Crystal	Symmetry	System	Method	Result
A15 V3Sn	-	-0.5% biaxial strain parallel to (001)	r²SCAN+SOC	N(E) within ~0.2 eV of EF 1.398 states/eV per atom; strain energy 0.707 meV/atom; avg. in-plane stress (+ = tension) -1.400 GPa
Nb2W2RuC5	P3m1	-	OFR2	N(E) within ~0.2 eV of EF 0.367 states/eV per atom